Simulation summary

With r2SCAN+rVV10 with HSE06 band edges, we obtain for C-type Dy2O3(110) contacted by body-centered cubic V(110) (remark: this method failed a lab check: a barrier's change between two metals on one substrate; 4f levels left out) an electron barrier of 0.91 eV and a hole barrier of 4.58 eV.